Calculated properties

formula	case	functional	remark	result
pristine Ru(0001) surface	reaction Co(C5H5)(CO)* → Co(C5H5)* + CO* (further dissociation; following CoCp(CO)2 → Co(C5H5)(CO)* + CO*; the grafted Co is bonded to three Ru of the surface), 1.01 nm² surface cell	r2SCAN+rVV10	a structure isn't fully relaxed	transition-state interatomic distance of the Co–C bond broken in the reaction 2.29 Å; lower bound on the imaginary frequency of the transition state 79 cm^-1
pristine Rh(111) surface	reaction CoCp(CO)2 → Co(C5H5)(CO)* + CO* (dissociative adsorption), 0.99 nm² surface cell	r2SCAN+rVV10	r2SCAN+rVV10's magnetism here may be an artefact	transition-state interatomic distance of the Co–C bond broken in the reaction 2.27 Å; lower bound on the imaginary frequency of the transition state 147 cm^-1
clean TiN(100)	reaction CoCp(CO)2 → Co(CO)2* + C5H5* (CoCp(CO)2 = dicarbonyl(cyclopentadienyl)cobalt), 1.16 nm² supercell	r2SCAN+rVV10	the saddle may be that of another motion	smallest of the 5 scissile cobalt–carbon bond distances at the transition state 3.01 Å; longest of the 5 scissile Co–C bond lengths in the TS geometry 5.26 Å; lower bound on the imaginary frequency of the transition state 63 cm^-1; zero-point energy correction to the transition-state energy relative to the separated reactants -0.11 eV